According to DFT-PBE, tetragonal Ge₃CdS₂Te₂ in #123 (remark: doubtful) has an electronic density of states near the Fermi level (within about 0.2 eV) of 0.167 states/eV per atom.

According to DFT-PBEsol, WC-type MoN has an electronic density of states near the Fermi level (within about 0.2 eV) of 0.535 states/eV per atom and an average band velocity magnitude at E_F of 6.392 10⁵ m/s.